DFT results

Q: What does PBEsol give for CsAlSe2 in C2/c?
A: The lowest optical phonon at the zone centre (negative if imaginary) is 29.93 cm⁻¹, the mean electronic relative permittivity is 4.124 and the long-wavelength refractive index (mean over directions) is 2.031.

Q: What does PBEsol give for Zr8AgAuIn2 in C2/m (+2% biaxial strain in the (001) plane)?
A: The density of states within about 0.4 eV of the Fermi level is 0.952 states/eV per atom and the mean in-plane stress, positive in tension is 2.104 GPa.